With r2SCAN, we obtain for the (103) face of orthorhombic Th2NdN3 [Fddd, No. 70] a work function of 2.05 eV.